DFT results

Compound, Symmetry, System, Theory, Remark, Result
SiGe, R3m, "+1% biaxial strain in the (0001) plane, other dimensions held", DFT-PBEsol, -, mean distance to the nearest neighbour 2.396 Å; shortest distance from Si to its first shell of neighbours 2.384 Å; longest distance from Si to its first shell of neighbours 2.418 Å
trigonal intermetallic MnFe₂, "P3̄m1, no. 164", "+1.5% biaxial strain in the (0001) plane, other dimensions held", DFT-PBE, -, mean distance to the nearest neighbour 2.428 Å; shortest distance from Mn to its first shell of neighbours 2.428 Å; longest distance from Mn to its first shell of neighbours 2.487 Å
Pb7SSe3Te3, Cm, +4.5% shear strain between [100] and [010], DFT-r2SCAN, "doubtful: the cells may differ in a second way, such as a distortion that only some of them made, so their differences needn't come from the stated change", mean distance to the nearest neighbour 2.988 Å; shortest distance from Se to its first shell of neighbours 2.962 Å; longest distance from Se to its first shell of neighbours 3.388 Å
tungsten zirconium sulfide (WZrS₄), -, 2D form, DFT-PBEsol, -, mean distance to the nearest neighbour 2.445 Å; height between the outermost atoms 3.094 Å; lattice constant a 3.372 Å; lattice constant b 5.860 Å; mean distance from the Zr site to its 8 nearest neighbours 2.736 Å
tetragonal Ca₂ScSbO₆, "I4/m, no. 87", on the lattice of Ca2ScVO6, DFT-PBEsol, -, mean distance to the nearest neighbour 2.031 Å; mean distance from the Sb site to its 6 nearest neighbours 1.942 Å
cubic cesium thallium trichloride, "Fm3̄m, no. 225", "+2% uniaxial strain along [110], other dimensions held", DFT-r2SCAN, -, mean distance to the nearest neighbour 2.911 Å; shortest distance from Cl to its first shell of neighbours 2.599 Å; longest distance from Cl to its first shell of neighbours 3.017 Å
ZrSeTe, -, 2D form, DFT-PBEsol, -, mean distance to the nearest neighbour 2.737 Å; height between the outermost atoms 3.375 Å; lattice constant a 3.812 Å; mean distance from the Zr site to its 6 nearest neighbours 2.778 Å
BaPbTi2O6, Amm2, "+1.5% biaxial strain in the (001) plane, other dimensions held", DFT-PBEsol, -, mean distance to the nearest neighbour 2.030 Å; shortest distance from Ti to its first shell of neighbours 1.851 Å; longest distance from Ti to its first shell of neighbours 2.196 Å
orthorhombic intermetallic WPt, "Pmma, no. 51", "-3% biaxial strain in the (100) plane, other dimensions held", DFT-r2SCAN, -, mean distance to the nearest neighbour 2.659 Å; shortest distance from Pt to its first shell of neighbours 2.659 Å; longest distance from Pt to its first shell of neighbours 2.762 Å
rhombohedral intermetallic NiCu, "R3̄m, no. 166", on the lattice of TiCu, DFT-PBEsol, -, mean distance to the nearest neighbour 2.660 Å; mean distance from the Ni site to its 12 nearest neighbours 2.695 Å
TiMoS₂Se₂, -, 2D form, DFT-PBEsol, -, mean distance to the nearest neighbour 2.436 Å; height between the outermost atoms 3.146 Å; lattice constant a 3.301 Å; lattice constant b 5.690 Å; mean distance from the Mo site to its 6 nearest neighbours 2.474 Å
trigonal SnTi₂CGe₂, "P3m1, no. 156", on the lattice of SnSi2CGe2, DFT-PBE, -, mean distance to the nearest neighbour 2.317 Å; mean distance from the Ti site to its 4 nearest neighbours 2.358 Å
monoclinic Ga₃Al₃NAs₅, "Pm, no. 6", "+2.4% uniaxial strain along [001], other dimensions held", DFT-PBEsol, -, mean distance to the nearest neighbour 2.286 Å; shortest distance from Al to its first shell of neighbours 1.934 Å; longest distance from Al to its first shell of neighbours 2.453 Å
orthorhombic intermetallic FeCo₂Ni₄Au, "Pmm2, no. 25", "+2% biaxial strain in the (100) plane, other dimensions held", DFT-PBEsol, -, mean distance to the nearest neighbour 2.486 Å; shortest distance from Ni to its first shell of neighbours 2.452 Å; longest distance from Ni to its first shell of neighbours 2.691 Å
InGaPSb, Pmm2, "+2% biaxial strain in the (001) plane, other dimensions held", DFT-PBEsol, -, mean distance to the nearest neighbour 2.555 Å; shortest distance from P to its first shell of neighbours 2.483 Å; longest distance from P to its first shell of neighbours 2.604 Å
trigonal ordered W₀.₅Mo₀.₅N, "P3m1, no. 156", +3.6% shear strain between [11-20] and [1-100], DFT-PBE, -, mean distance to the nearest neighbour 2.152 Å; shortest distance from W to its first shell of neighbours 2.124 Å; longest distance from W to its first shell of neighbours 2.263 Å
trigonal ordered HgSe₀.₅Te₀.₅, "P3m1, no. 156", on the lattice of Cd2SeTe, DFT-PBE, -, mean distance to the nearest neighbour 2.736 Å; mean distance from the Hg site to its 4 nearest neighbours 2.782 Å
orthorhombic SbB₇N₈, "Amm2, no. 38", on the lattice of AlB7N8, rev-vdW-DF2, -, mean distance to the nearest neighbour 1.456 Å; mean distance from the Sb site to its 3 nearest neighbours 1.922 Å
rhombohedral hafnium niobium tantalum carbide (HfNb₂TaC₄), "R3m, no. 160", on the lattice of HfNb2VC4, DFT-r2SCAN, -, mean distance to the nearest neighbour 2.211 Å; mean distance from the Ta site to its 6 nearest neighbours 2.204 Å
rhombohedral lithium titanium tungsten fluoride (Li₂TiWF₁₂), "R3̄m, no. 166", "+3% biaxial strain in the (0001) plane, other dimensions held", PBE+D3(BJ), -, mean distance to the nearest neighbour 1.863 Å; shortest distance from F to its first shell of neighbours 1.857 Å; longest distance from F to its first shell of neighbours 1.896 Å
rhombohedral ordered SnSe₀.₄Te₀.₆, "R3̄m, no. 166", "+2.4% uniaxial strain along [0001], other dimensions held", DFT-r2SCAN, -, mean distance to the nearest neighbour 3.124 Å; shortest distance from Te to its first shell of neighbours 3.189 Å; longest distance from Te to its first shell of neighbours 3.197 Å
FeB-type YNi, -, "+2.25% biaxial strain in the (100) plane, other dimensions held", DFT-PBEsol, -, mean distance to the nearest neighbour 2.688 Å; shortest distance from Ni to its first shell of neighbours 2.515 Å; longest distance from Ni to its first shell of neighbours 2.515 Å
monoclinic cadmium zinc sulfide (Cd₆ZnS₇), "Cm, no. 8", +2.25% shear strain between [100] and [010], DFT-PBEsol, -, mean distance to the nearest neighbour 2.466 Å; shortest distance from Cd to its first shell of neighbours 2.512 Å; longest distance from Cd to its first shell of neighbours 2.533 Å
trigonal Zn₃SeTe₂, "P3̄m1, no. 164", on the lattice of Sn3SeTe2, DFT-PBEsol, -, mean distance to the nearest neighbour 3.039 Å; mean distance from the Zn site to its 6 nearest neighbours 3.089 Å